Computed values

We ran PBEsol on ThPTe in P4/nmm and found that its DOS near EF (about ±0.4 eV) is 0.266 states/eV per atom.
We ran PBE on ordered Ta₀.₅Nb₀.₅C in P6̄m2 and found that its DOS near EF (about ±0.4 eV) is 0.229 states/eV per atom.
We ran LDA on hafnium substituting for zirconium in zirconium bromide ZrBr₃ in P6₃/mcm (1 in 6) and found that its DOS near EF (about ±0.4 eV) is 0.315 states/eV per atom.
We ran r2SCAN+D3(BJ)+SOC on a neutral C vacancy (next to 4 Ta and 2 V) in VTaC2 in P4/mmm (32-atom cell) and found that its DOS near EF (about ±0.4 eV) is 0.519 states/eV per atom.
We ran PW91 on hafnium substituting for niobium in niobium molybdenum nitride NbMoN₂ in Pmm2 (1 in 8) and found that its DOS near EF (about ±0.4 eV) is 0.373 states/eV per atom.
We ran r²SCAN on neutral antisite silicon on the germanium sublattice (next to 1 Pb and 3 Si) in PbSiGe₂ in P3m1 (32-atom cell) and found that its DOS near EF (about ±0.4 eV) is 0.117 states/eV per atom.
When neutral antisite selenium on the tellurium sublattice in NbSeTe in P6̄m2 (24-atom cell) is calculated with PBE (remark: doubtful), the DOS near EF (about ±0.4 eV) is 0.790 states/eV per atom.
When L12 PdNi₃ in Pm3̄m is calculated with rSCAN, the DOS near EF (about ±0.4 eV) is 1.321 states/eV per atom, the spin polarization near the Fermi level is -78.09 % and the largest local magnetic moment (spin contribution) is 0.838 μ_B.